At the r²SCAN+rVV10 level, clean C54-TiSi$_2$(001) with adsorbed TiCl$_4$ (coverage 0.64 per nm², reacted: split into TiCl3 (on Si and Ti) and Cl (on Ti), 1 Ti-Cl bond opened) (remark: the thin slab distorts; the surface is metastable, as it has a lower form) shows a nonlocal correlation contribution to the adsorption energy (dispersion) of -0.57 eV. According to optB88-vdW//rev-vdW-DF2, CH3CH(CH3)N adsorbed on Ni/Si-terminated NiSi(010) (axes b < a < c) (remark: the same calculation in rev-vdW-DF2 missed its lab check) has a ΔE$_{form}$ with CH$_4$, NH$_3$ and H$_2$ gases as the energy reference of 0.80 eV. At the r²SCAN-D4/SMD//B3LYP-D4 level, the aqueous cleavage of the Si-O bond of Si(OH)3-OGe(OH)3 (a cluster model of SiGe's oxide) by HF with H3O⁺ (3 further explicit waters, etchant at 1 mol/L, its parts already together, associative path) (remark: this method missed its lab check; the change with temperature is unreliable) shows a lg(k/s⁻¹) per bond from Eyring theory at 80 °C and c(preassociated etchant) = 1 mol/L of 3.5. At the B3LYP-D4/C-PCM level, the fourth transition state in the aqueous cleavage of the Si-N bond of Si(OSiH3)(NH2)2-NHSiH3 (a cluster model of silicon oxynitride) by water (3 further explicit waters, in pure water, associative path; at this point: Si-N breaks) shows a Si(central)–N(leaving) bond length of 2.497 Å and an imag. freq. (abs. value) of 131 cm⁻¹. According to RPBE//rev-vdW-DF2, the surface reaction SiH$_4$_ads → SiH$_3$_ads + H_ads on Rh(111) with 4.0 × 10¹⁴ cm⁻² of preadsorbed Cl (1.01 nm² cell) (remark: an adsorbed state may be short-lived; it may split as it lands; no saddle was found on the path; further bonds break past the saddle; the reactant is unbound in this method, so this means little) has a ΔE$_{max}$ of the proposed path vs. adsorbed reactant of 0.08 eV. At the r²SCAN-D4/SMD//B3LYP-D4 with 12 explicit outer waters level, the aqueous equilibrium [Cd(H2O)7]²⁺ + C6H4N3⁻ ⇌ [Cd(C6H4N3)(H2O)5]⁺ + 2 H2O (ligand, in any protonation state: benzotriazole) (remark: the same calculation in ωB97M-V/SMD missed its lab check; the method's mean absolute error on like measurements is 1.9 log units) shows a log10 of the complex formation constant at 25 °C of 3.5. At the RPBE-D3//r²SCAN+rVV10 level, SiH$_4$ adsorption on clean P4_2/mnm TiO$_2$(110) (coverage 0.87 per nm², reacted: split into SiH3 (on O) and H (on O), 1 Si-H bond opened) (remark: not checked against measurements; electrons probably enter the slab's conduction band, so it's sensitive to the cell and method; depends on the slab's thickness; other products may be lower) shows a reaction energy for chemisorption from the gas, with reaction at the surface (negative = exothermic) of -1.26 eV. According to ωB97X-D3(BJ), the product complex of the gas-phase ligand exchange AlF3 + Al(CH3)3 → Al(CH3)F2 + Al(CH3)2F (singlet) has an Al–F separation for the bond created by the reaction of 1.85 Å and a MBO of the Al–F bond that forms in the reaction of 0.54. According to PBEsol at r²SCAN's lattice, B on a lattice site adjacent to N on a lattice site in diamond cubic Si [Fd$\bar{3}$m] (charge 0, C3v symmetry, local vibrational mode: the 2nd highest of 2, 2-fold degenerate) has a harmonic vibrational frequency (64-site supercell, single k-point) of 660 cm⁻¹. At the PBE0-D3(BJ)/SMD//B3LYP-D4 level, the aqueous cleavage of the Si-Si bond of SiH2(OH)-SiH2OH (a cluster model of silicon) by water (3 further explicit waters, in pure water, associative path) (remark: this method missed its lab check; the change with temperature is unreliable) shows a log10 of the Eyring rate constant per bond (s⁻¹) in pure water at 80 °C of -4.3 and a log10 of the Eyring rate constant per bond (s⁻¹) in pure water at 160 °C of -2.7. At the RPBE level, the Σ39 (752)[-111] symmetric tilt grain boundary in bcc Ta (remark: the same calculation in r2SCAN missed its lab check) shows a grain-boundary energy, γ$_{GB}$ of 1.262 J/m^2. At the LAK + Boltzmann transport with a constant relaxation time level, In$_4$Li$_5$ [P$\bar{3}$m1] (r2SCAN structure) (remark: the same calculation in r2SCAN missed its lab check on Hall coefficients for a constant mean free path) shows an ordinary low-field Hall coefficient R$_H$ for B ∥ a at 295 K (negative for electrons) of 4.53 ×10⁻¹⁰ m³/C, a low-field ordinary Hall coefficient R$_H$ at 295 K for B ∥ c of 7.89 ×10⁻¹⁰ m³/C and a low-field ordinary Hall constant at 295 K, averaged over field directions (positive if hole-like) of 5.65 ×10⁻¹⁰ m³/C. At the transition-state theory with Eckart tunneling on ωB97M-V//ωB97X-D3(BJ) level, the vapor-phase conversion of RuF5 and AlH3 into RuHF4 and AlH2F by exchange of ligands (remark: not checked against measurements; part of the path wasn't followed, so the barrier may be higher; overstated, as the saddle lies below the reactants; the pair may be trapped as a complex) shows a log10 of the per-collision reaction probability at 100 °C in the high-pressure limit of -0.1, a log10 of the per-collision reaction probability at 200 °C in the high-pressure limit of -0.5, a log10 of the per-collision reaction probability at 300 °C in the high-pressure limit of -0.9 and a log10 of the per-collision reaction probability at 400 °C in the high-pressure limit of -1.2. At the RPBE level, a single ruthenium adatom at an A-type step, with its square microfacet, on Ni(111) (remark: the same calculation in r2SCAN+rVV10 missed its lab check on barriers) shows a hopping activation energy on the upper side of the step, on the terrace of 0.066 eV, a ledge diffusion barrier, hopping at the foot of the step of 0.451 eV, an energy barrier for an adatom at the upper step edge to hop down to the lower terrace of 0.688 eV, a ΔE$_{ES}$ for the hopping mechanism, E$_{TS}$(descent) − E$_{TS}$(terrace) of 0.654 eV, an activation energy for step descent via the exchange mechanism, starting at the upper edge of 0.117 eV and an Ehrlich–Schwoebel barrier for exchange (step-descent saddle energy minus terrace saddle energy) of 0.083 eV. According to B2GP-PLYP-D3(BJ)//ωB97X-D3(BJ), gaseous Ni(CO)2 (name: dicarbonylnickel) (remark: this method's mean absolute error is over its lab check's limit; the double hybrid and the other functionals disagree) has an adiabatic ionization energy of 8.99 eV. According to DFT-r2SCAN, a Ga-on-Hf substitution adjacent to an O monovacancy in ZrHfO$_4$ [Pc] (polar orthorhombic phase, Hf and Zr in alternate (001) planes, charge -1, on the O site with 2 Hf at 2.04 to 2.14 Å and 1 Zr at 2.17 Å, atom: O with 1 Ga at 2.14 Å, 2 Zr at 2.17 to 2.22 Å and 1 Hf at 2.23 Å, 2.1 Å from the defect) has a net Bader charge on O in the ground state of -1.32 e and a Bader charge difference Δq of O (defective minus pristine crystal) of 0.02 e. According to DFT-HSE06, tetragonal (P42/nmc) Hf0.5Zr0.5O2 with Y on 6.25% of the cation sites, Ce on 3.12% of the cation sites and compensating vacancies on 1.56% of the O sites (stress-free, one quasi-random Zr15Hf14Y2CeO63 cell) (remark: not checked against measurements) has a shortest pseudocubic lattice parameter of 5.098 Å, an intermediate pseudocubic lattice constant of 5.111 Å and a long-axis lattice parameter of the pseudocubic cell of 5.176 Å. At the DFT-HSE06 level, Ni$_4$YAs$_2$ [P4$_2$/mnm] (r2SCAN structure) shows a Sharvin conductance per unit area through the (001) plane of 0.433 ×10¹⁵ S/m², a Sharvin conductance per unit area through the (100) plane of 0.473 ×10¹⁵ S/m², a Sharvin conductance per unit area through the (110) plane of 0.481 ×10¹⁵ S/m², a Sharvin conductance per unit area through the (101) plane of 0.454 ×10¹⁵ S/m² and a Sharvin conductance per unit area through the (111) plane of 0.457 ×10¹⁵ S/m². At the r²SCAN+rVV10 level, the reaction O-H* + SiH(NMe2)3 → O-Si(NMe2)3* + H2 (first ligand exchange) on amorphous SiO2 with 4.1 OH per nm² (1.45 nm² cell) (remark: one patch of a glass that a learned potential made) shows a H-H distance at the transition state (a bond that the reaction forms) of 0.83 Å, a TS bond length of the new Si-O bond of 2.37 Å, a saddle-point distance R(O···H) of the bond broken in the reaction of 1.55 Å, a saddle-point distance R(Si···H) of the bond broken in the reaction of 1.83 Å and a saddle-point imaginary-mode frequency (lower bound) of 481 cm⁻¹. According to HSE06 on r²SCAN geometries, a Zn atom (bonded to 5 O; to 4 O without the defect; 2.70 Å from the defect) at interstitial H (charge -1; as a hydroxyl; nearest metals Zn at 2.4 Å, Ga at 2.4 Å, Zn at 2.7 Å, In at 3.1 Å and In at 3.3 Å) in amorphous form of InGaZnO$_4$ (remark: such values missed their lab check; a learned potential made the glass; metals trap two of the electrons, and in HSE06 such forms are almost never as stable as charge +1; includes a lasting rearrangement of the glass) has a ⁶⁷Zn quadrupolar coupling constant C_Q of -30.3 MHz. At the r²SCAN-D4//ωB97X-D3(BJ) level, gaseous Ta(OEt)2⁻ (triplet, anion of: diethoxotantalum) (remark: the singlet is spin-contaminated, so the true gap is probably about twice this; a ground state's spin is unsure) shows an E(singlet) − E(triplet) of -0.07 eV. According to r²SCAN with HSE06 band edges, Zn on Ga's site in α-Ga2O3 [R-3c] (remark: this method missed its lab check) has an upper limit of the stable charge-state range of 1 e and a lower end of the stable charge-state range of -1 e. At the LAK on r²SCAN geometries level, an H atom (neighbours In at 1.78 Å (which has 6 O), In at 2.06 Å (5 O); nearest O at 2.39 and 2.47 Å) at interstitial H (charge -1; as H on metal; nearest metals In at 1.8 Å, In at 2.1 Å, Zn at 2.3 Å, In at 3.2 Å and In at 3.3 Å) in amorphous multicomponent oxide with In, Ga and Zn cations in a mole ratio of 5:1:3 (remark: such values missed their lab check, which had only other elements; a learned potential made the glass; usually not the lowest form at this charge; includes a lasting rearrangement of the glass) shows a ²H C_Q of 0.073 MHz and a η (EFG) of 0.19. At the DFT-r2SCAN level, BAs [F$\bar{4}$3m] (in tension along [100], other stresses relaxed) shows an interatomic distance of the most elongated B-As neighbor pair at 27.5% strain in tension of 2.266 Å, an interatomic distance of the most elongated B-As neighbor pair at 30% strain in tension of 2.286 Å, an interatomic distance of the most elongated B-As neighbor pair at 32.5% strain in tension of 2.306 Å, an interatomic distance of the most elongated B-As neighbor pair at 35% strain in tension of 2.327 Å and an interatomic distance of the most elongated B-As neighbor pair at 37.5% strain in tension of 2.343 Å.